Simulation summary

1. Janus SnSeS [P3m1]: r2SCAN+rVV10 and r2SCAN position of the strongest Raman peak 228 cm⁻¹, percent area of the most intense Raman band 80, Raman scattering efficiency of the most intense mode 9500 ×10⁻⁹ per cm per sr, total Raman scattering efficiency 12000 ×10⁻⁹ per cm per sr, average ion-clamped dielectric constant 7.90
2. BiOS [I4/mmm]: r2SCAN+rVV10 and r2SCAN position of the strongest Raman peak 127 cm⁻¹, percent area of the most intense Raman band 90, Raman scattering efficiency of the most intense mode 23000 ×10⁻⁹ per cm per sr, total Raman scattering efficiency 25000 ×10⁻⁹ per cm per sr, average ion-clamped dielectric constant 8.90